Computed values

Task: estimate the r²SCAN result for Cu2Ga2Sr (I4/mmm).
Answer: field gradient Vzz (Sr) 2.68 ×10²¹ V/m², field gradient's asymmetry (Sr) 0.00, quadrupole coupling size (Sr) 19.8 MHz, highest NQR line (Sr) 3.29 MHz, field gradient Vzz (Cu) -1.12 ×10²¹ V/m² and field gradient's asymmetry (Cu) 0.00